Simulation summary

Q: What does r2SCAN+rVV10 give for Ge2Nb5S10 (space group Cmcm)?
A: The ΔHf is -1.11 eV per atom.

Q: What does HSE06+D3 give for a neutral Te vacancy in YSiTe3 (space group P-31m) (Te-rich)?
A: The defect formation enthalpy ΔHf is 2.71 eV.

Task: estimate the r2SCAN+rVV10 result for BaTeI (space group Immm).
Answer: calculated density 5.01 g/cm^3, decomposition energy (negative if stable) 32 meV/atom and cohesion energy 3.81 eV per atom

Q: What does r2SCANh give for CuZn6Be6GeS14 (space group R3)?
A: The V/N is 17.4 Å3/atom.

Task: estimate the r²SCAN result for Sc2GaSi2 (space group P4/mbm).
Answer: calculated density 4.14 g/cm^3, decomposition energy (negative if stable) 34 meV/atom, cohesion energy 4.73 eV per atom and electronic density of states at the Fermi level N(EF) 0.29 per eV per atom

Q: What does r2SCAN+rVV10 give for a copper interstitial in ordered Sc2Se2.5S0.5 (space group F222) (remark: may include the filling of a band)?
A: The binding energy of a single interstitial Cu atom is -0.56 eV.

Task: estimate the r²SCAN result for CuHg2 (space group Immm).
Answer: ΔHf 0.19 eV per atom

Q: What does r²SCAN give for Li2SiH6 (space group P4_2/mnm)?
A: The V/N is 8.0 Å3/atom.